r²SCAN gives the (100) surface of orthorhombic strontium yttrium gallium sulfide (Sr2YGaS5) (No. 36) (outermost layer Sr2YGaS5, subsurface Sr2YGaS5, from the bulk band edges) an E_vac − E_CBM of 3.17 eV.
r²SCAN gives a single ruthenium impurity atom in triclinic ordered TiGe0.25Si1.75 (No. 2) (remark: it replaces Si; with a chemical potential of -0.05 eV for the replaced atom) a solution energy referenced to the solute's elemental chemical potential of -0.05 eV.
r2SCAN+rVV10 gives the (001) surface of α-SnO (outermost layer Sn, subsurface 2 O) an energy per unit area to cleave the crystal of 32.8 meV/Å^2 and a mean in-plane tensile surface stress of 0.5 N/m.
r²SCAN gives a single tin impurity atom in orthorhombic scandium germanide (Sc5Ge4) (No. 62) (remark: it replaces Ge) a solution energy E_sol at solute saturation of 0.19 eV and a misfit volume ΔV of 7.7 Å³ per solute atom.
r2SCAN with HSE06 band edges gives N on O's site in Mg2GeO4 (Pnma) (site 4c at 0.41 0.25 0.29, in the growth that favours it most) a charge-state +1 formation energy (E_F at the VB maximum) of 2.34 eV, a charge-state 0 formation energy (E_F at the VB maximum) of 3.44 eV and a charge-state -1 formation energy (E_F at the VB maximum) of 6.21 eV.
r²SCAN gives the (110) surface of L12 TaIr3 (No. 221) (outermost layer half a layer of Ir, subsurface TaIr) a mean in-plane tensile surface stress of 1.7 N/m.
r²SCAN gives the (10-10) surface of trigonal hafnium manganese antimonide (HfMnSb2) (No. 164) (outermost layer Sb, subsurface HfMn) a work function Φ of 4.81 eV.
PBE0 predicts that the Al_Zr-Ti_Hf complex in monoclinic ordered Hf0.5Zr0.5O2 (No. 7) (an ordered alloy) has a (0/−1) charge transition level above the VBM of 1.35 eV, a (−1/−2) charge transition level above the VBM of 4.34 eV and a (−2/−3) charge transition level above the VBM of 5.59 eV.
r²SCAN gives the (101) surface of CaMoO4 (I41/amd) (ending in O over Mo, O and 2 O) an out-of-plane displacement of outer oxygen atoms (positive away from the slab centre) of -0.08 Å.
r²SCAN gives the (100) surface of monoclinic strontium iron nitride (Sr8Fe3N8) (No. 12) (outermost layer half a layer of Sr, subsurface N and Sr and, on the other side, outermost layer half a layer of Sr, subsurface SrN) a mean surface energy γ of 0.92 J/m^2 and an isotropic part of the mean tensile surface stress of 0.3 N/m.
r2SCAN+rVV10 with HSE06 band edges predicts that interstitial Te in Ba2CaTe3 (P-3m1) has a (+2/+1) charge transition level above the VBM of 0.07 eV, a (+2/+1) charge transition level below the CBM of 2.12 eV, a (+1/0) charge transition level above the VBM of 0.21 eV and a (+1/0) charge transition level below the CBM of 1.97 eV.
r2SCAN with HSE06 band edges gives the point defect V_Se in wurtzite BeSe (in the growth that favours it most) (remark: further charges may be stable) a charge-state +2 formation energy (E_F at the VB maximum) of -0.02 eV, a charge-state +1 formation energy (E_F at the VB maximum) of 1.64 eV, a charge-state 0 formation energy (E_F at the VB maximum) of 3.35 eV, a charge-state -1 formation energy (E_F at the VB maximum) of 6.74 eV and a charge-state -2 formation energy (E_F at the VB maximum) of 9.97 eV.